First-principles data

Calculations on the C_i^{0} defect in zincblende titanium carbide (F-43m) (54-atom supercell, Ti-rich conditions) with DFT-PBEsol yield a formation energy of 0.65 eV.
Calculations on the (10-10) surface of Fe2P-type Pt2Ge (P-62m) (11.9 Å film) with DFT (r2SCAN) yield a work function of 5.12 eV.
With DFT (r2SCAN), we obtain for MoSe2Te2W (P3m1) a calculated widest gap near the Fermi level of 0.651 eV and a calculated gap between filled and empty levels of 0.651 eV.
Calculations on FeNi2W7 (Amm2) with WC yield a density of states within about 0.4 eV of the Fermi level of 0.670 states/eV per atom, a spin polarisation near the Fermi level of 8.24 % and a largest spin moment on one atom of 2.063 μB.
With CHGNet 0.3.0 (machine-learned potential), we obtain for Co3Fe (P-6m2) a volume of 10.9 Å³/atom.
Calculations on ordered K2.5Na0.5Sb (P3m1) with DFT (r2SCAN) yield an energy of mixing from Na3Sb and K3Sb in the P63/mmc structure of 25.88 meV/atom.
With PBEsol+D3(BJ), we obtain for the AsBInP(11-20) surface (P3m1) (7.4 Å thick layer) an ionization energy of 4.88 eV.
Calculations on the (100) surface of Pt2GeSi (Pmn21) (7.3 Å film) with rev-vdW-DF2 yield a density of states within about 0.2 eV of the Fermi level of 0.442 states/eV per atom.
With optB88-vdW, we obtain for the Ga_In^{0} defect (site 1 of 4) in GaIn2P3 (P3m1) (36 atoms/cell) a calculated widest gap near the Fermi level of 0.477 eV and a calculated gap between filled and empty levels of 0.477 eV.
With PET-OMat-S (machine-learned potential), we obtain for ordered Ta0.5Nb0.5P2 (Cm) a shear modulus (Hill average) of 89.27 GPa, a Young's modulus (Hill average) of 220.6 GPa, a Poisson's ratio (Hill average) of 0.235, a longitudinal speed of sound in a polycrystal of 6.164 km/s, a transverse speed of sound in a polycrystal of 3.626 km/s and an elastic Debye temperature of 472.7 K.
With HSE06@PBE, we obtain for a 2D sheet of Sb2Se2Te (R3m) (layer count 3) (remark: doubtful) an ionization energy of 4.36 eV.
Calculations on the CNbTa(11-20) surface (P3m1) (7.8 Å thick layer) with PET-MAD-S 1.6 (machine-learned potential) yield a surface energy of 3.58 J/m2.